At the r2SCAN+rVV10 level, the 180° domain wall on (100) in polar orthorhombic (Pca21) Hf0.5Zr0.5O2 (with the tetragonal pattern kept and the polar layers in register, cations ordered in planes that alternate along c) (remark: not checked against measurements; the cell's two walls differ) shows a domain wall energy of 251.6 mJ/m² and a barrier per unit wall area for the whole wall to advance one step, oxygen through the cation plane of 931.1 mJ/m².
According to PBEsol on r2SCAN+rVV10 geometries, the 180° domain wall on (11-20) in wurtzite Al0.500Ga0.500N (the armchair inversion boundary, one random arrangement of 240 sites) (remark: not checked against measurements) has a domain wall energy of 337 mJ/m² and an average activation energy per unit wall area for moving a flat domain wall by one step of 305 mJ/m².
According to LDA on r2SCAN+rVV10 geometries, the 180° domain wall on (21-30) in wurtzite Al0.954Sc0.046N (an IDB* with a kink every 2½ cells, whose step moves those kinks, one random arrangement of 216 sites) (remark: not checked against measurements) has a domain wall energy of 267 mJ/m².
At the r²SCAN level, the 180° polarization domain wall on the (010) plane of orthorhombic ZrO₂ (space group No. 29, Pca2_1) (with the tetragonal pattern reversed and the polar layers shifted by half a cell, at -2% biaxial strain across the polar axis) (remark: not checked against measurements; the wall didn't survive in r2SCAN+rVV10; the cell's two walls differ) shows a domain wall energy of 266.7 mJ/m² and an Eb for whole-wall migration by one step, oxygen staying within its cation tetrahedron of 298.7 mJ/m².